| formula | symmetry | case | theory | remark | result |
|---|---|---|---|---|---|
| Cu1 Ni2 Pt1 | P4/mmm | - | HSE06 | - | D(E) averaged from about 0.4 eV below to about 0.4 eV above EF 0.356 states/eV per atom; spin polarization near the Fermi level -35.40 %; highest spin magnetic moment among all atomic sites 0.983 μB; energy of mixing ΔE_mix (reference states: PtNi3 and PtCu3, both in space group Pm-3m) 27.68 meV/atom |
| Mo5 Ta1 | P-1 | - | r2SCAN | - | lattice constant a 4.490 angstrom; lattice parameter b 5.268 angstrom; lattice constant c 5.262 angstrom; ρ_calc 11.45 g/cm3; average nearest-neighbour interatomic distance 2.732 angstrom; average distance between Ta and its 8 nearest neighbours 2.760 angstrom |
| Ag2 Si4 Ti1 Zr1 | P4mm | - | r2SCAN | - | ρ_calc 6.015 g/cm3; average nearest-neighbour interatomic distance 2.673 angstrom; lattice constant a 3.739 angstrom; lattice constant c 9.227 angstrom; average nearest-neighbor distance at the 12-coordinate Ag site 2.840 angstrom |
| NbWO4 | Cmmm | - | RPA@r2SCAN | - | enthalpy of formation -2.23 eV/atom |
| La2NiSb | Amm2 | - | HSE06 | without LO-TO splitting | maximum zone-center phonon frequency (no LO-TO splitting) 161 cm⁻¹ |
| Ba2 Ca1 S4 Sr1 | P2/m | - | HLE17 | - | harmonic average of the effective mass of holes over crystal directions 0.838 mₑ |
| B1 Ga2 P3 | Imm2 | - | r2SCAN | - | harmonic average of the effective mass of holes over crystal directions 0.245 mₑ |
| Nb1 O6 Pb2 Sc1 | P4/mmm | - | PBEsol | doubtful | conduction-band effective mass 0.43 mₑ |
| anti-rutile Ti2N | - | -2% (110) biaxial strain | HSE06 | - | calculated VBM–CBM gap 0.00 eV |
| NaLiSe | F-43m | - | B3PW91 | - | V/N 22.7 Å^3/atom |
| Ca2 Cd1 O6 Te1 | R3 | - | LDA | - | enthalpy of formation -2.31 eV/atom |
| Te2 V3 | I4/mmm | - | LDA | - | bulk modulus 63 GPa |